Ga1 Ge2 Li1 Ru4 in P4/mmm, no. 123; PBEsol+DMFT; largest paramagnetic-state d-shell local moment at long times 0.146 μ_B; instantaneous d-shell moment (maximum over sites) 1.460 μ_B; ratio of the quasiparticle effective mass to the band mass 1.229
O3 Rb1 Sn2 Tl1 in R-3m, no. 166; BEEF-vdW; strong-absorption edge at α = 10 × 10⁴ cm⁻¹ 1.852 eV; reflectivity R(λ = 589 nm) 28.77 %; n(589 nm) 2.892; absorption index k at 589 nm 1.045; n(193 nm) 1.508; absorption index k at 193 nm 1.200
C<sub>18</sub>H<sub>4</sub>Cl<sub>4</sub>As<sub>4</sub>S<sub>4</sub> in P-1, no. 2, uniaxially strained by +1.5% along [001]; rVV10; cell volume per atom 15.9 Å³ per atom
GeC in R3m; GAM; formation enthalpy 0.49 eV per atom